C at the (11-23)[1-100] symmetric tilt grain boundary in hcp Ru, one solute atom per 0.83 nm²; RPBE (remark: the same calculation in r2SCAN missed its lab check); minimum segregation energy over all sites, relative to an interstitial site in bulk Ru (negative if bound): -1.07 eV